Relaxed structures from a DFT study of Mg on C's site next to N on C's site in C (Fd-3m)

They can include metastable forms and reference structures, such as a clean host or a free molecule. Learned potentials proposed many of the starting structures, and made any amorphous part.

A periodic cell (C254MgN, charge +1, net moment 2 μB), relaxed in HSE06:
256
Lattice="-7.0913 7.0913 7.0913 7.0913 -7.0913 7.0913 7.0913 7.0913 -7.0913" pbc="T T T"
C 6.202 6.203 -6.2
C 7.086 5.322 -5.318
C 5.317 7.091 -5.315
C 6.202 4.432 -4.431
C 4.431 6.205 -4.43
C 3.547 3.546 -3.544
C 7.087 3.546 -3.546
C 5.317 5.319 -3.545
C 3.548 7.094 -3.545
C 2.665 2.661 -2.657
C 4.433 4.433 -2.658
C 7.974 4.434 -2.663
C 2.666 6.213 -2.658
C 6.204 6.205 -2.66
C 4.433 7.979 -2.66
C 3.548 1.774 -1.772
C 7.089 1.772 -1.773
C 5.319 3.543 -1.776
C 8.866 3.547 -1.778
C 1.786 3.551 -1.765
C 3.549 5.323 -1.771
C 7.09 5.316 -1.776
C 1.775 7.095 -1.773
C 5.318 7.092 -1.774
C 3.544 8.865 -1.776
C 10.614 1.761 -1.746
C 2.663 0.889 -0.885
C 6.203 0.887 -0.887
C 9.72 0.881 -0.856
C 0.921 2.663 -0.851
C 4.434 2.659 -0.886
C 7.977 2.656 -0.888
C 2.667 4.437 -0.881
C 6.205 4.424 -0.894
C 0.89 6.213 -0.882
C 4.435 6.207 -0.887
C 2.657 7.982 -0.89
C 0 -0.001 0.004
C 3.546 0.005 -0.003
C 7.087 0 0.002
C 10.631 -0.007 0.014
C 1.789 1.774 0.017
C 5.319 1.773 0
C 8.85 1.771 0.014
C 3.55 3.546 0.003
C 7.092 3.542 -0.004
C 0.007 3.551 0.014
C 1.776 5.322 0.003
C 5.32 5.305 -0.013
C -0.001 7.095 0.002
C 3.544 7.097 0.002
C 1.755 8.867 -0.017
C 2.622 9.759 0.85
C 2.653 -0.876 0.881
C 6.2 -0.883 0.885
C 9.745 -0.892 0.895
C 0.888 0.889 0.891
C 4.432 0.889 0.886
C 7.969 0.885 0.894
C 11.521 0.884 0.893
C -0.884 2.661 0.893
C 2.668 2.66 0.896
C 6.205 2.657 0.886
C 9.749 2.656 0.889
C 0.891 4.437 0.895
C 4.435 4.429 0.886
C 7.982 4.424 0.881
C -0.886 6.213 0.894
C 2.662 6.209 0.89
C 6.21 6.175 0.857
C 0.883 7.982 0.885
C 4.437 7.991 0.884
C 0.875 11.529 0.881
C 3.501 8.903 1.729
C 3.536 -1.754 1.763
C 10.636 -1.776 1.777
C 1.769 0.005 1.774
C 5.317 0.003 1.772
C 8.859 -0.002 1.776
C 0 1.774 1.776
C 3.549 1.774 1.777
C 7.088 1.772 1.776
C 10.636 1.771 1.775
C -1.772 3.546 1.775
C 1.776 3.546 1.777
C 5.319 3.543 1.773
C 8.867 3.541 1.773
C 0.001 5.323 1.776
C 3.546 5.317 1.774
C 7.098 5.305 1.767
C -1.773 7.094 1.776
C 1.774 7.097 1.772
C 5.33 7.064 1.751
C -0.004 8.865 1.772
C -1.775 10.632 1.777
C 1.753 10.646 1.763
C 6.191 -2.657 2.665
C 9.753 -2.659 2.662
C 2.622 -2.623 2.65
C 0.876 -0.877 2.659
C 4.428 -0.879 2.656
C 7.975 -0.886 2.663
C -0.889 0.888 2.661
C 2.658 0.889 2.66
C 6.203 0.887 2.66
C 9.749 0.885 2.661
C -2.658 2.657 2.66
C 0.886 2.659 2.661
C 4.433 2.658 2.661
C 7.977 2.657 2.659
C -0.886 4.433 2.661
C 2.658 4.429 2.662
C 6.207 4.426 2.657
C -2.658 6.205 2.659
C 0.886 6.207 2.663
C 4.435 6.195 2.662
C -0.888 7.979 2.66
C 2.657 7.991 2.665
C -2.659 9.749 2.661
C 0.878 9.754 2.656
C 3.501 -3.502 3.507
C 1.755 -1.755 3.543
C 5.317 -1.765 3.544
C 8.877 -1.76 3.547
C -0.005 0.004 3.545
C 3.544 0.003 3.545
C 7.09 0.001 3.546
C -1.773 1.773 3.546
C 1.772 1.773 3.546
C 5.318 1.773 3.546
C 8.863 1.772 3.545
C -3.542 3.541 3.544
C -0.004 3.543 3.546
C 3.545 3.543 3.547
C 7.091 3.542 3.545
C -1.773 5.319 3.545
C 1.759 5.305 3.547
C 5.319 5.311 3.547
C -3.543 7.091 3.545
C -0.002 7.092 3.546
C -1.773 8.864 3.546
C 1.764 8.865 3.544
C 7.118 -3.523 3.558
C 3.523 7.064 3.558
C 4.437 -2.657 4.418
C 8.007 -2.63 4.438
C 2.657 -0.883 4.428
C 6.206 -0.882 4.434
C 0.886 0.887 4.431
C 4.433 0.887 4.431
C 7.977 0.888 4.432
C -0.888 2.658 4.431
C 2.658 2.657 4.433
C 6.203 2.658 4.43
C 9.75 2.659 4.43
C -2.659 4.432 4.43
C 0.878 4.424 4.433
C 4.43 4.426 4.435
C 7.979 4.427 4.429
C -4.428 6.203 4.429
C -0.888 6.205 4.432
C 2.629 6.175 4.438
C 6.205 6.192 4.432
C -2.658 7.979 4.43
C 0.881 7.976 4.434
C -0.888 9.749 4.431
C 2.657 9.745 4.418
C 6.389 -4.267 4.617
C 4.266 7.792 4.617
C 5.33 -3.523 5.345
C 3.544 -1.775 5.313
C 7.097 -1.761 5.325
C 1.775 0 5.315
C 5.318 0.001 5.318
C -0.001 1.772 5.317
C 3.548 1.772 5.315
C 7.086 1.773 5.314
C -1.774 3.546 5.315
C 1.768 3.542 5.32
C 5.317 3.542 5.319
C 8.86 3.545 5.313
C -3.546 5.322 5.313
C -0.004 5.316 5.318
C 3.54 5.304 5.326
C 7.091 5.314 5.319
C -5.315 7.091 5.319
C -1.774 7.096 5.314
C 1.76 7.085 5.325
C 7.126 -5.311 5.354
C 5.31 7.056 5.354
C 6.205 -6.205 6.218
C 4.435 -4.435 6.215
C 2.662 -2.663 6.201
C 6.21 -2.63 6.235
C 0.89 -0.891 6.197
C 4.435 -0.886 6.203
C -0.885 0.885 6.2
C 2.666 0.885 6.197
C 6.204 0.887 6.205
C -2.663 2.663 6.197
C 0.884 2.656 6.205
C 4.431 2.657 6.205
C 7.967 2.66 6.195
C -4.439 4.438 6.195
C -0.891 4.434 6.202
C 2.654 4.424 6.21
C 6.202 4.427 6.207
C -2.66 6.214 6.195
C 0.878 6.2 6.209
C 4.428 6.169 6.24
C 5.319 -5.32 7.099
C 3.546 -3.547 7.093
C 1.776 -1.776 7.087
C 5.32 -1.76 7.105
C 0.005 -0.006 7.079
C 3.549 -0.002 7.087
C -1.775 1.774 7.083
C 1.786 1.771 7.078
C 5.317 1.772 7.091
C -0.006 3.547 7.094
C 3.545 3.541 7.095
C 7.086 3.545 7.088
C -3.556 3.555 7.072
C -5.323 5.322 7.087
C -1.777 5.336 7.074
C 1.768 5.315 7.095
C 5.317 5.301 7.109
C 0.916 0.881 7.948
C -2.669 4.468 7.941
C 4.435 -2.659 7.981
C 2.667 -0.892 7.973
C 4.433 0.885 7.977
C -0.901 2.654 7.976
C 2.662 2.656 7.977
C 6.202 2.659 7.978
C 0.882 4.429 7.981
C 4.431 4.422 7.987
C 0.026 1.761 8.842
C -1.812 3.589 8.821
C 3.55 -1.776 8.864
C 1.786 -0.007 8.859
C 3.547 1.771 8.864
C 1.774 3.544 8.865
C -0.006 5.316 8.863
C -0.702 0.701 9.585
N -2.831 2.83 9.58
C 2.668 -2.669 9.75
C 0.921 -0.922 9.747
C 2.665 0.884 9.749
C 0.896 2.656 9.754
C 1.789 -1.79 10.636
C 0.035 -0.035 10.629
Mg -1.797 1.796 10.613
C 1.78 1.771 10.638
C 0.899 0.886 11.524
C 0.884 -0.885 13.294

A periodic cell (C254MgN, net moment 1 μB), relaxed in HSE06:
256
Lattice="-7.0913 7.0913 7.0913 7.0913 -7.0913 7.0913 7.0913 7.0913 -7.0913" pbc="T T T"
C 7.09 7.091 -7.091
C 6.205 6.206 -6.207
C 7.091 5.321 -5.318
C 5.322 7.09 -5.322
C 6.206 4.436 -4.431
C 4.44 6.204 -4.441
C 6.205 7.976 -4.431
C 4.428 9.742 -4.428
C 7.091 3.562 -3.529
C 5.322 5.319 -3.549
C 5.317 8.859 -3.542
C 3.542 10.633 -3.542
C 6.206 2.66 -2.655
C 9.755 2.664 -2.651
C 4.441 4.426 -2.665
C 6.206 6.205 -2.659
C 4.434 7.973 -2.661
C 7.978 4.441 -2.65
C 7.091 1.773 -1.77
C 10.641 1.774 -1.769
C 1.78 3.527 -1.781
C 5.322 3.542 -1.772
C 8.864 3.55 -1.768
C 3.561 5.309 -1.782
C 7.092 5.323 -1.768
C 5.32 7.09 -1.773
C 3.541 8.858 -1.774
N 1.061 6.033 -1.057
C 6.205 0.884 -0.885
C 9.75 0.887 -0.885
C 4.44 2.649 -0.887
C 0.888 2.652 -0.888
C 7.977 2.659 -0.885
C 2.693 4.396 -0.893
C 6.206 4.432 -0.886
C 4.438 6.201 -0.89
C 2.658 7.964 -0.882
C 6.206 7.975 -0.884
C 4.431 9.748 -0.883
C 3.545 -0.001 0.001
C 7.09 0 0
C 10.636 0 0
C 1.772 1.769 -0.001
C 5.322 1.768 0
C 8.86 1.769 0.001
C 12.41 1.771 0.001
C 0 3.539 0.001
C 3.561 3.528 -0.003
C 7.091 3.546 0
C 10.623 3.531 0.005
C 1.81 5.275 -0.037
C 5.32 5.318 -0.001
Mg 0.042 7.08 -0.011
C 3.551 7.09 -0.001
C 1.791 8.892 0.008
C 2.659 -0.885 0.887
C 6.205 -0.885 0.886
C 0.884 0.885 0.885
C 4.432 0.886 0.885
C 7.975 0.885 0.885
C 11.523 0.885 0.886
C -0.889 2.654 0.89
C 2.66 2.655 0.884
C 6.205 2.659 0.885
C 9.742 2.65 0.886
C 0.876 4.428 0.881
C 4.434 4.43 0.882
C 7.977 4.432 0.886
C 2.658 6.209 0.873
C 6.206 6.207 0.884
C 4.435 7.979 0.888
C 2.688 9.782 0.89
C 0.886 11.529 0.888
C -1.03 6.051 1.058
C 1.069 8.177 1.086
C 3.549 -1.769 1.775
C 1.768 0.001 1.769
C 5.318 0.001 1.772
C 8.864 -0.001 1.77
C -0.001 1.77 1.773
C 3.542 1.772 1.769
C 7.09 1.773 1.771
C 10.634 1.769 1.773
C -1.779 3.532 1.781
C 1.772 3.546 1.768
C 5.317 3.549 1.768
C 8.861 3.542 1.773
C -0.029 5.28 1.815
C 3.541 5.317 1.767
C 7.09 5.324 1.767
C -1.803 7.067 1.808
C 1.792 7.099 1.802
C 5.319 7.092 1.772
C 0.002 8.896 1.805
C 3.556 8.87 1.779
C 1.777 10.651 1.78
C 6.204 4.444 2.647
C 2.664 -2.651 2.665
C 0.886 -0.885 2.66
C 4.433 -0.883 2.66
C 7.979 -0.889 2.652
C 2.65 0.886 2.651
C 6.202 0.889 2.654
C 9.751 0.883 2.655
C 0.882 2.656 2.66
C 4.428 2.663 2.652
C 7.974 2.66 2.657
C -0.885 4.394 2.697
C 2.654 4.434 2.656
C 9.744 4.428 2.663
C -2.691 6.206 2.693
C 0.878 6.199 2.671
C 4.431 6.208 2.657
C -0.891 7.972 2.669
C 2.688 7.981 2.691
C -2.657 9.747 2.656
C 0.887 9.784 2.693
C 1.773 -1.768 3.55
C 5.325 -1.772 3.55
C 8.871 -1.782 3.528
C 0 0 3.546
C 3.531 0.004 3.531
C 7.091 0 3.539
C 10.652 -0.003 3.528
C 1.769 1.773 3.542
C 5.312 1.781 3.533
C 8.863 1.768 3.546
C 3.542 3.549 3.542
C 7.086 3.566 3.525
C 1.77 5.318 3.549
C 5.316 5.323 3.54
C 8.86 5.319 3.548
C -1.773 8.862 3.549
C -3.542 10.632 3.541
C 3.549 -3.542 3.55
C -0.005 3.525 3.567
C -1.78 5.31 3.56
C -3.563 7.087 3.564
C -0.002 7.09 3.553
C 3.558 7.092 3.56
C 1.777 8.871 3.56
C 4.437 -2.655 4.437
C 7.983 -2.693 4.399
C 2.658 -0.883 4.432
C 6.215 -0.876 4.433
C 9.784 -0.893 4.396
C 0.885 0.886 4.433
C 4.405 0.886 4.403
C 7.967 0.881 4.428
C -0.887 2.646 4.444
C 2.652 2.662 4.429
C 6.206 2.697 4.394
C 9.746 2.656 4.434
C -2.664 4.427 4.44
C 0.882 4.428 4.437
C 4.427 4.44 4.427
C 7.974 4.437 4.428
C -4.443 6.205 4.442
C -0.89 6.201 4.438
C 2.659 6.206 4.436
C 6.203 6.207 4.43
C -2.662 7.974 4.436
C 0.886 7.979 4.438
C 4.439 7.979 4.44
C -4.427 9.74 4.426
C 5.325 -3.542 5.32
C 3.549 -1.769 5.323
C 7.126 -1.81 5.281
C 1.772 0.001 5.319
C 5.296 0.028 5.295
C 8.901 -0.038 5.276
C -0.001 1.767 5.324
C 3.535 1.779 5.313
C 7.062 1.814 5.28
C -1.775 3.54 5.323
C 1.769 3.548 5.32
C 8.861 3.549 5.318
C 5.311 3.56 5.31
C -3.55 5.318 5.323
C -0.002 5.317 5.321
C 3.542 5.323 5.318
C 7.089 5.321 5.317
C -5.324 7.09 5.323
C -1.774 7.09 5.321
C 1.772 7.092 5.321
C 5.321 7.092 5.321
C -3.543 8.859 5.319
C 6.061 1.057 6.052
C 6.205 -6.206 6.206
C 4.433 -4.432 6.209
C 2.658 -2.659 6.208
C 6.215 -2.658 6.216
C 0.886 -0.885 6.207
C 4.434 -0.881 6.211
C 2.657 0.888 6.204
C 0.885 2.658 6.206
C 4.4 2.693 6.206
C 7.969 2.67 6.2
C -4.432 4.436 6.207
C -0.888 4.43 6.207
C 2.649 4.442 6.205
C 6.201 4.438 6.201
C -2.66 6.204 6.207
C 0.883 6.206 6.206
C 4.431 6.207 6.205
C 7.974 6.206 6.207
C -4.433 7.975 6.206
C 1.772 -1.772 7.093
C 5.296 -1.796 7.119
C 0 0 7.091
C 3.545 0.001 7.093
C -1.773 1.772 7.092
C 1.772 1.772 7.09
C 5.288 1.808 7.067
C -0.001 3.544 7.091
C -3.534 3.56 7.092
C 3.528 3.563 7.087
C 7.089 3.552 7.091
C -5.319 5.321 7.093
C -1.77 5.321 7.092
C 1.767 5.323 7.09
C 5.317 5.321 7.09
C 4.405 -2.688 7.978
C 2.657 -0.888 7.98
C 0.886 0.885 7.976
C 4.431 0.884 7.975
C -0.886 2.658 7.978
C 2.657 2.66 7.975
C 6.201 2.669 7.972
C -2.652 4.44 7.979
C 0.885 4.431 7.976
C 4.429 4.436 7.974
C 2.658 6.205 7.975
C 3.535 -1.778 8.871
C 1.772 -0.001 8.864
C 0 1.768 8.86
C 3.546 1.77 8.861
C -1.77 3.548 8.864
C 1.772 3.541 8.859
C 5.318 3.548 8.863
C 0 5.318 8.861
C 3.548 5.319 8.859
C 0.885 -0.885 9.749
C 0.887 2.65 9.742
C -0.884 4.431 9.748
C 2.664 4.426 9.741
C -0.886 0.886 9.75
C 2.657 0.883 9.752
C -2.653 2.664 9.755
C -0.001 0 10.636
C -1.77 1.773 10.64
C 1.772 1.767 10.633
C 0.002 3.529 10.621
C 0.885 0.884 11.523
C -0.884 2.657 11.522
C 0 1.77 12.409

A periodic cell (C254MgN, charge -1), relaxed in HSE06:
256
Lattice="-7.0913 7.0913 7.0913 7.0913 -7.0913 7.0913 7.0913 7.0913 -7.0913" pbc="T T T"
C 5.318 7.091 -5.318
C 4.433 6.205 -4.432
C 7.975 6.205 -4.435
C 5.319 5.313 -3.551
C 7.091 7.087 -3.55
C 3.546 3.546 -3.546
C 10.605 3.515 -3.512
C 3.55 7.096 -3.544
C 2.661 2.661 -2.658
C 6.203 2.659 -2.659
C 4.433 4.431 -2.66
C 7.976 4.427 -2.659
C 2.666 6.208 -2.656
C 6.204 6.193 -2.671
C 4.436 7.977 -2.66
C 9.715 2.662 -2.625
C 3.545 1.777 -1.776
C 7.086 1.772 -1.769
C 10.63 1.766 -1.761
C 1.79 3.55 -1.755
C 5.318 3.545 -1.773
C 8.845 3.54 -1.753
C 3.55 5.318 -1.769
C 7.092 5.314 -1.778
C 1.776 7.095 -1.769
C 5.323 7.071 -1.792
C 3.547 8.869 -1.769
C 2.654 0.894 -0.892
C 6.202 0.888 -0.887
C 9.746 0.882 -0.879
C 13.293 0.885 -0.884
C 0.887 2.661 -0.885
C 4.432 2.661 -0.886
C 7.966 2.659 -0.875
C 11.521 2.657 -0.883
C 2.669 4.431 -0.876
C 6.204 4.43 -0.887
C 9.748 4.429 -0.883
C 0.89 6.208 -0.879
C 4.434 6.201 -0.889
C 7.981 6.197 -0.89
C 6.201 7.943 -0.921
C 2.663 7.981 -0.882
C 2.627 11.527 -0.918
C 3.538 0.015 -0.007
C 10.637 -0.004 0.004
C 14.177 0.003 0
C 1.769 1.777 0
C 5.317 1.775 0
C 8.859 1.771 0.004
C 12.408 1.772 0.001
C 0 3.546 0.001
C 3.551 3.547 0.005
C 7.086 3.544 0.005
C 10.637 3.544 0.001
C 1.776 5.318 0.004
C 5.32 5.317 0
C 8.867 5.314 0
C 0.001 7.096 0.004
C 3.549 7.091 0.003
C 7.097 7.079 -0.007
C 5.349 8.83 -0.032
C 1.776 8.869 0.001
C 1.757 12.417 -0.007
C 2.627 -0.855 0.882
C 6.199 -0.887 0.897
C 9.753 -0.885 0.889
C 13.294 -0.887 0.887
C 0.878 0.894 0.886
C 4.43 0.892 0.885
C 7.978 0.887 0.89
C 11.524 0.887 0.887
C -0.888 2.66 0.887
C 2.659 2.661 0.887
C 6.203 2.66 0.889
C 9.75 2.659 0.888
C 0.886 4.431 0.887
C 4.434 4.431 0.889
C 7.977 4.431 0.887
C -0.887 6.205 0.888
C 2.657 6.201 0.889
C 6.206 6.201 0.885
C 0.885 7.977 0.89
C 4.434 7.974 0.889
C -0.888 9.752 0.889
C 2.66 9.756 0.897
C 0.88 11.524 0.885
C 3.511 -1.739 1.739
C 10.638 -1.773 1.774
C 7.125 -1.741 1.803
C 1.757 0.015 1.77
C 5.319 0.004 1.773
C 8.883 0.019 1.778
C -0.004 1.776 1.772
C 3.545 1.775 1.772
C 7.091 1.774 1.774
C 10.642 1.778 1.774
C -1.773 3.545 1.772
C 1.772 3.545 1.773
C 5.319 3.546 1.773
C 8.864 3.545 1.773
C -0.006 5.313 1.774
C 3.545 5.317 1.774
C 7.091 5.317 1.772
C -1.773 7.091 1.773
C 1.753 7.071 1.778
C 5.318 7.09 1.773
C 3.514 8.83 1.803
C -0.002 8.864 1.774
C -1.773 10.636 1.773
C 1.768 10.636 1.773
C -0.003 12.409 1.772
C 9.753 -2.658 2.661
C 4.443 -0.887 2.653
C 8.012 -0.852 2.656
C -0.887 0.886 2.658
C 2.658 0.888 2.656
C 6.208 0.89 2.662
C 9.762 0.897 2.659
C -2.657 2.661 2.658
C 0.886 2.659 2.658
C 4.434 2.66 2.657
C 7.978 2.66 2.659
C -0.889 4.429 2.658
C 2.659 4.43 2.659
C 6.203 4.431 2.658
C 0.875 6.193 2.659
C 4.43 6.201 2.661
C 7.978 6.202 2.656
C 2.624 7.943 2.656
C -0.888 7.977 2.659
C 6.201 7.977 2.655
C 0.882 9.747 2.662
C -2.659 9.751 2.658
C -0.888 11.52 2.657
C 2.66 11.512 2.653
C 6.364 -2.494 2.819
C 4.266 9.59 2.819
C 1.776 -1.774 3.54
C 3.547 -0.004 3.54
C -1.772 1.773 3.544
C 1.776 1.772 3.541
C 5.32 1.774 3.545
C 8.868 1.777 3.546
C -0.001 3.544 3.544
C 3.551 3.544 3.54
C 7.087 3.546 3.542
C -1.774 5.318 3.543
C 1.768 5.314 3.547
C 5.317 5.317 3.545
C 8.86 5.318 3.541
C -0.005 7.087 3.546
C 7.087 7.092 3.542
C -1.774 8.867 3.542
C -0.002 10.635 3.545
C 7.12 -3.519 3.574
C 8.876 -1.767 3.552
C 5.349 -1.741 3.58
C 7.098 0.013 3.553
C 3.539 7.079 3.552
C 5.291 8.835 3.574
C 1.759 8.856 3.553
C 6.201 -4.429 4.432
C 4.434 -2.662 4.435
C 2.663 -0.891 4.429
C 0.89 0.882 4.424
C 4.436 0.887 4.432
C 7.981 0.894 4.436
C -0.884 2.656 4.428
C 2.67 2.659 4.42
C 6.205 2.66 4.432
C 9.75 2.662 4.43
C -2.661 4.433 4.426
C 0.886 4.427 4.431
C 4.433 4.431 4.431
C 7.969 4.432 4.424
C -0.89 6.205 4.43
C 2.655 6.197 4.436
C 6.202 6.202 4.433
C -2.66 7.985 4.424
C 0.879 7.973 4.436
C 8.008 -2.663 4.463
C 6.201 -0.852 4.466
C 4.435 7.946 4.463
C 7.087 -5.315 5.317
C 5.318 -3.546 5.32
C 3.549 -1.777 5.318
C 7.097 -1.767 5.331
C 1.776 -0.004 5.314
C 5.323 0.019 5.338
C 0.007 1.765 5.305
C 3.55 1.771 5.314
C 7.091 1.777 5.322
C -1.773 3.545 5.313
C 1.792 3.54 5.299
C 5.318 3.545 5.318
C 8.849 3.548 5.303
C -3.553 5.325 5.303
C -0.006 5.317 5.322
C 3.545 5.314 5.322
C 7.086 5.318 5.315
C -1.776 7.106 5.303
C 1.768 7.087 5.322
C 5.314 7.073 5.336
C 6.206 -2.658 6.208
C 4.434 -0.885 6.208
C 2.666 0.882 6.201
C 6.204 0.897 6.216
C -2.649 2.665 6.205
C 0.921 2.662 6.17
C 4.433 2.659 6.205
C 7.975 2.662 6.204
C -0.893 4.421 6.205
C 2.662 4.429 6.203
C 6.203 4.431 6.205
C -2.663 6.236 6.173
C 0.883 6.2 6.209
C 4.433 6.194 6.215
C 7.969 6.21 6.2
C 5.32 -1.773 7.092
C 3.55 -0.004 7.091
C 1.785 1.766 7.085
C 5.319 1.778 7.097
C 0.034 3.515 7.059
C 3.546 3.544 7.091
C 7.089 3.546 7.091
C -3.58 3.579 7.057
C 1.773 5.315 7.094
C 5.316 5.313 7.096
C -1.807 5.352 7.057
C -0.006 7.087 7.092
C -0.727 2.499 7.811
N -2.83 4.602 7.807
C 4.434 -2.662 7.978
C 2.669 -0.897 7.978
C 0.917 0.855 7.981
C 4.433 0.887 7.978
C 2.662 2.657 7.976
C 0.889 4.429 7.98
C 4.432 4.429 7.98
C 0.028 1.744 8.837
Mg -1.788 3.56 8.85
C 3.551 -1.778 8.862
C 1.79 -0.018 8.86
C 3.546 1.773 8.863
C 1.774 3.545 8.864
C 2.659 -2.66 9.749
C 4.432 -0.887 9.749
C 2.661 0.885 9.748
C 0.887 2.663 9.747
C 3.545 -3.545 10.634
C 3.545 0.003 10.632
C 1.771 1.776 10.633
C 2.654 -0.882 11.515
C 0.882 0.89 11.519
C 1.768 0.005 12.405
